First-principles data

formula & space group & case & method & result \\
\hline
Ti$_{2}$Rh$_{2}$Co$_{2}$ZnAl & Fmm2 & - & PBEsol & volume 12.9 Å^3/atom \\
AgC$_{2}$N$_{3}$ & Pnma & (100) in-plane biaxial strain of +2.4%, no out-of-plane cell relaxation & r²SCAN+rVV10 & theoretical bandgap 3.90 eV \\
Br$_{3}$F & Cmc2$_{1}$ & under 4 GPa pressure & r²SCAN+D3(BJ) & hole effective mass (harmonic mean over directions) 1.409 mₑ \\
Pb$_{2}$Bi$_{2}$S$_{3}$Po$_{2}$ & P$\bar{3}$m1 & - & HISS & theoretical smallest direct gap 0.768 eV \\